Calculated properties

YCu2Al4 (Pnma, orthorhombic) | DFT (r2SCAN) | d_NN(Cu–Al): 2.45 Å | d_NN(Y–Al): 2.97 Å
La2Al2Ge (Cmcm, orthorhombic) | DFT (r2SCAN) | mean Bader atomic volume of lanthanum: 25.6 Å³ | mean Bader atomic volume of aluminum: 22.2 Å³ | mean Bader atomic volume of germanium: 33.9 Å³